{"compound": "Cu5CdSn2Te4Se4", "space_group": "P-42m, No. 111", "method": "DFT-PBEsol", "magnetization M [μ_B/atom]": 0.00}
{"compound": "indium telluride In2Te3", "space_group": "P-3m1, No. 164", "method": "optB86b-vdW", "D_calc [g/cm³]": 5.91, "energy above the convex hull of competing phases [meV atom⁻¹]": 33, "electronic DOS g(EF) [per eV per atom]": 0.01, "observed": "In2Te3 (F-43m): density = 5.75 g/cm³"}